Computed values

melt-quenched amorphous InGaZnO₄ (quench rate 3 K/ps), Zn atom (bonded to 4 O at 1.92 to 2.06 Å), defect-free, melt-quenched sample 5 / r2SCAN meta-GGA (remark: such values missed their lab check; a learned potential made the glass) / zinc-67 quadrupolar coupling C_Q: 24.7 MHz / EFG tensor asymmetry: 0.35